Computed values

With DFT-PBEsol, we obtain for Sr₃HfSn₂O₉ (space group No. 123) an atomic volume of 13.5 Å³/atom.